First-principles data

Q: What does r2SCAN+rVV10 give for cubic Co2FeAl(100) on a tetragonal SnF4(001) substrate?
A: The shortest distance across the interface is 1.79 Å and the potential step due to the interface dipole is -3.00 eV.

Q: What does r2SCAN+rVV10 with HSE06 band edges give for a hexagonal BeO(11-20)/cubic Mg2Si(110) heterostructure, coincidence cell 2?
A: The valence band offset (BeO relative to Mg2Si) is -4.99 eV and the conduction band offset (BeO relative to Mg2Si) is 4.07 eV.

Q: What does r2SCAN+rVV10 with HSE06 band edges give for a TiO2(112) [I41/amd]/cubic TlBr(100) heterostructure?
A: The valence band offset (TiO2 relative to TlBr) is -3.19 eV and the conduction band offset (TiO2 relative to TlBr) is -1.45 eV.

Q: What does r2SCAN+rVV10 give for Hf3N2 (Immm)?
A: The mean atomic volume is 13.8 A^3/atom.

Task: estimate the HSE06+SOC result for the Ge0.875Si0.125/Ge0.15625Si0.84375 heterojunction (substrate: Si(001)).
Answer: conduction band offset (Ge0.15625Si0.84375 relative to Ge0.875Si0.125) -0.286 eV, valence band offset (Ge0.875Si0.125 relative to Ge0.15625Si0.84375) 0.753 eV, computed band gap E_g of Ge0.875Si0.125 0.534 eV and computed band gap E_g of Ge0.15625Si0.84375 1.00 eV

Task: estimate the r2SCAN+rVV10 result for cubic HoTl(110) on a cubic CaF2(110) substrate (remark: this method failed a lab check: work of separation).
Answer: W_sep 1.22 J m⁻²

Task: estimate the r2SCAN+rVV10 result for cubic PbF2(110) on an orthorhombic Ag2SeO4(011) substrate.
Answer: W_sep 0.540 J m⁻², shortest distance across the interface 2.38 Å and potential step due to the interface dipole -1.20 eV

Task: estimate the DFT-r2SCAN result for Sc3InO (P63/mmc).
Answer: heat of formation -1.61 eV/atom

Q: What does r2SCAN+rVV10 give for tetragonal ZnP2(001) on a trigonal Nd2O3(01-11) substrate?
A: The W_sep is 0.680 J m⁻², the shortest distance across the interface is 1.97 Å and the potential step due to the interface dipole is 0.920 eV.

Task: estimate the DFT-r2SCAN result for Ta2Ge (I4/mcm).
Answer: net spin moment 0.00 Bohr magnetons per atom

Q: What does r2SCAN+rVV10 give for Im-3m Cr(110) on Fm-3m SrS(100), fit 2 (remark: this method failed a lab check: work of separation)?
A: The W_sep is 1.22 J m⁻².

Task: estimate the r2SCAN+rVV10 result for I41/amd TiO2(101) on Ima2 Ca2Al2O5(010).
Answer: W_sep 2.18 J m⁻², shortest distance across the interface 1.78 Å and potential step due to the interface dipole 0.466 eV

Q: What does r2SCAN+rVV10 give for tetragonal MgH2(100) on a cubic BaSnO3(100) substrate?
A: The W_sep is 1.47 J m⁻², the shortest distance across the interface is 1.82 Å and the potential step due to the interface dipole is 0.993 eV.

Task: estimate the r2SCAN+rVV10 result for Pnma CaTiO3(001) on Fddd Sc2Se3(001).
Answer: W_sep 1.30 J m⁻², shortest distance across the interface 1.92 Å and potential step due to the interface dipole -0.219 eV

Task: estimate the HSE06+SOC result for the Cd0.75Zn0.25Se/Zn0.3125Cd0.1875Mg0.5Se0.75Te0.25 heterojunction (substrate: Cd0.75Zn0.25Se(001)).
Answer: conduction band offset (Zn0.3125Cd0.1875Mg0.5Se0.75Te0.25 relative to Cd0.75Zn0.25Se) 0.744 eV, valence band offset (Cd0.75Zn0.25Se relative to Zn0.3125Cd0.1875Mg0.5Se0.75Te0.25) -0.0124 eV, computed band gap E_g of Cd0.75Zn0.25Se 1.54 eV and computed band gap E_g of Zn0.3125Cd0.1875Mg0.5Se0.75Te0.25 2.27 eV

Task: estimate the HSE06+SOC result for the In0.25Ga0.75As0.75Sb0.25/Al0.625Ga0.375As0.375Sb0.625 heterojunction (substrate: InP(001)).
Answer: conduction band offset (Al0.625Ga0.375As0.375Sb0.625 relative to In0.25Ga0.75As0.75Sb0.25) 0.801 eV, valence band offset (In0.25Ga0.75As0.75Sb0.25 relative to Al0.625Ga0.375As0.375Sb0.625) 0.0490 eV, computed band gap E_g of In0.25Ga0.75As0.75Sb0.25 0.534 eV and computed band gap E_g of Al0.625Ga0.375As0.375Sb0.625 1.38 eV

Task: estimate the r2SCAN+rVV10 result for cubic BaSe(100) on a hexagonal LaBr3(11-20) substrate.
Answer: W_sep 0.191 J m⁻², shortest distance across the interface 3.48 Å and potential step due to the interface dipole -0.0470 eV

Q: What does HSE06+SOC give for the Ga0.125In0.875As/Al0.5Ga0.5As0.25Sb0.75 heterojunction (substrate: In0.375Al0.625As(001))?
A: The conduction band offset (Al0.5Ga0.5As0.25Sb0.75 relative to Ga0.125In0.875As) is 1.04 eV, the valence band offset (Ga0.125In0.875As relative to Al0.5Ga0.5As0.25Sb0.75) is -0.338 eV, the computed band gap E_g of Ga0.125In0.875As is 0.376 eV and the computed band gap E_g of Al0.5Ga0.5As0.25Sb0.75 is 1.08 eV.

Task: estimate the r2SCAN+rVV10 with HSE06 band edges result for a tetragonal SnO2(100)/trigonal MgBr2(0001) heterostructure.
Answer: valence band offset (SnO2 relative to MgBr2) -0.842 eV and conduction band offset (SnO2 relative to MgBr2) -3.45 eV

Q: What does r2SCAN+rVV10 give for cubic Na2Te(111) on an orthorhombic SnS(100) substrate?
A: The W_sep is 0.376 J m⁻², the shortest distance across the interface is 2.86 Å and the potential step due to the interface dipole is -0.556 eV.

Task: estimate the r2SCAN+rVV10 result for the Cr(110)/MgGa2O4(001) interface (remark: this method failed a lab check: a work of adhesion's change between two substrates).
Answer: W_sep 1.58 J m⁻², min(W_sep, 2γ_metal) 1.58 J m⁻² and θ_c 120 deg

Task: estimate the r2SCAN+rVV10 with HSE06 band edges result for a cubic ZnSe(110)/monoclinic AlGa3N4(010) [wurtzite (11-20)] heterostructure.
Answer: valence band offset (ZnSe relative to AlGa3N4) 0.733 eV and conduction band offset (ZnSe relative to AlGa3N4) -0.658 eV

Task: estimate the r2SCAN+rVV10 with HSE06 band edges result for the Re(0001)/CaSnO3(001) interface.
Answer: n-type barrier height 0.422 eV

Q: What does r2SCAN+rVV10 with HSE06 band edges give for a cubic RbBr(100)/TiO2(112) [I41/amd] heterostructure?
A: The valence band offset (RbBr relative to TiO2) is 1.23 eV and the conduction band offset (RbBr relative to TiO2) is 3.00 eV.